* NiSiO3 [R-3]: WC largest atomic spin magnetic moment 1.591 μ_B
* tetragonal mercury gallium selenide [P$\bar{4}$2m]: r2SCAN meta-GGA frequency of the lowest Γ-point optical mode (negative values denote imaginary frequencies) 41.90 cm^-1
* monoclinic WVGe$_{4}$ [C2/m]: r2SCAN meta-GGA DOS within ~0.4 eV of E$_{F}$ 0.343 states/eV per atom, highest zone-center phonon frequency of the computed cell 280.9 cm^-1
* monoclinic Pd$_{2}$RaBa$_{3}$O$_{6}$ [C2]: r2SCAN+rVV10 (remark: doubtful: the gap is so narrow that the bands may be inverted) CBM effective mass 0.46 m0
* orthorhombic TiSiC$_{2}$ [Pmn2$_{1}$]: optB86b-vdW theoretical E$_{g}$ 1.06 eV
* TaIrCu [Cmcm]: optB88-vdW (remark: doubtful: it includes the strain energy of another functional's geometry) formation energy from the elements -0.41 eV/atom
* cubic distrontium germanide [Fm$\bar{3}$m]: SCAN CBM effective mass 0.58 m0
* monoclinic CdZn$_{5}$MgO$_{7}$ [Cm]: r2SCAN meta-GGA ρ$_{calc}$ 5.535 g cm⁻³, average nearest-neighbor distance ⟨d$_{NN}$⟩ 1.983 Å, cell length a 23.48 Å, b lattice parameter 3.262 Å, unit-cell edge length c 4.600 Å, lattice angle β of the conventional cell 101.3 degrees
* rhombohedral ZnPb$_{4}$S$_{3}$Se$_{2}$ [R3m]: HSE03+SOC theoretical E$_{g}$ 0.78 eV
* orthorhombic Ga$_{2}$Ru [Fddd], at 4.5 GPa: HSE06 hybrid DFT theoretical E$_{g}$ (direct) 1.562 eV
* monoclinic In$_{3}$AlP$_{3}$Sb [Pm], +1.2% uniaxial strain along [100]: r2SCAN meta-GGA E(ε) − E(0) 0.724 meV per atom, uniaxial stress (+ tensile, − compressive) 0.742 GPa
* orthorhombic La$_{3}$SbTe$_{2}$ [Immm]: DFT (PBEsol) Debye temperature Θ$_{D}$ from the average sound velocity 217.4 K
* tetragonal ZnCoMn$_{2}$ [P4mm], at 2.5 GPa: PBEsol+SOC net magnetization 1.61 μB/atom
* cubic Lu$_{2}$ZnO$_{4}$ [Fd$\bar{3}$m]: r2SCAN meta-GGA (remark: without LO-TO splitting) highest optical phonon frequency at Γ 589 cm^-1
* HfNbO4 [I-4m2], at 8 GPa: r2SCAN meta-GGA volume 13.0 Å^3/atom
* rhombohedral Sn$_{2}$CaN$_{2}$ [R$\bar{3}$m]: vdW-DF2 frequency of the lowest Γ-point optical mode (negative values denote imaginary frequencies) 55.05 cm^-1
* tetragonal Si$_{3}$Ge$_{2}$Sn [I$\bar{4}$m2], -1.2% uniaxial strain along [001]: r2SCAN meta-GGA ⟨ε$_{⊥}$⟩ 0.337 %
* orthorhombic ordered InAs$_{0.4}$Sb$_{0.6}$ [Imm2], -4.5% biaxial strain in the (001) plane, other dimensions held: r2SCAN meta-GGA average nearest-neighbor distance ⟨d$_{NN}$⟩ 2.645 Å, minimum first-shell coordination distance d$_{min}$ of In 2.582 Å, longest In bond length in the first coordination shell 2.756 Å
* trigonal Co$_{2}$Ge$_{2}$Si [P$\bar{3}$m1]: WC DOS within ~0.2 eV of E$_{F}$ 0.500 states/eV per atom
* tetragonal Sn$_{2}$Rh [I4/mcm], +1% biaxial strain in the (110) plane: r2SCAN meta-GGA cell length a 6.441 Å, unit-cell edge length c 5.766 Å, ρ$_{calc}$ 9.450 g cm⁻³, average nearest-neighbor distance ⟨d$_{NN}$⟩ 2.806 Å, minimum first-shell coordination distance d$_{min}$ of Rh 2.797 Å, longest Rh bond length in the first coordination shell 2.883 Å; vs lab value: unstrained Sn2Rh (CoGe2 type): density = 9.39 g/cm³ (low-temperature form); unstrained Sn2Rh (high-temperature form, CuAl2 type (C16), I4/mcm): a = 6.412, c = 5.655 Å (X-ray diffraction)
* Ti4PtCu [P4/mmm], on the lattice of Ti4PtAg: PET-OMat-S (machine-learned potential) (remark: without LO-TO splitting) highest optical phonon frequency at Γ 270 cm^-1
* tetragonal BiLiOSe [P4/nmm]: MACE-MPA-0+D3(BJ) (machine-learned potential) shear modulus (VRH average) 35.52 GPa, E$_{Hill}$ 91.48 GPa, C$_{11}$ 137.2 GPa, C$_{12}$ 53.37 GPa, C$_{13}$ 43.60 GPa, C$_{33}$ 100.5 GPa
* tetragonal RhSrGe$_{3}$ [I4mm], at 5 GPa: SevenNet-0 (machine-learned potential) (remark: without LO-TO splitting) highest optical phonon frequency at Γ 230 cm^-1
* rhombohedral ordered Sn$_{0.25}$Si$_{0.75}$ [R3m]: r2SCAN meta-GGA (remark: doubtful) lattice thermal conductivity κ$_{L}$ along c at 300 K 39.03 W m⁻¹ K⁻¹
* orthorhombic SnMg$_{2}$Cs$_{4}$Si [Amm2]: LC-ωPBE+SOC (remark: without LO-TO splitting) highest optical phonon frequency at Γ 384 cm^-1
* Pt2In2Sn [P-3m1]: r2SCAN meta-GGA ρ$_{0λ}$ along c 29.49 10⁻¹⁶ Ω m²
* zinc-blende magnesium selenide [F$\bar{4}$3m], +3% biaxial strain in the (001) plane: DFT-LDA volume 25.7 Å^3/atom
* tetragonal Hg$_{4}$MgSe$_{4}$Te [I$\bar{4}$m2]: r2SCAN meta-GGA volume 30.0 Å^3/atom
* kesterite CZGS [I$\bar{4}$], +3% biaxial strain in the (100) plane: r2SCAN meta-GGA (remark: without LO-TO splitting) highest optical phonon frequency at Γ 354 cm^-1
* AlB3N4 [Cm], +0.8% uniaxial strain along [100]: GFN1-xTB (tight binding) (remark: doubtful: it relaxed to a cell whose proportions differ from the given one's by over 8%) theoretical E$_{g}$ (direct) 0.342 eV
* monoclinic Au2K2RbCsSb2 [Pm, monoclinic]: HSE06 hybrid DFT (remark: doubtful: it includes the strain energy of another functional's geometry) mixing energy relative to RbKAuSb and CsKAuSb in the Ama2 structure -0.143 meV per atom
* tetragonal Mo$_{2}$W$_{2}$Si$_{7}$Ge [I4mm], at 4.5 GPa: AM05 DOS within ~0.4 eV of E$_{F}$ 0.128 states/eV per atom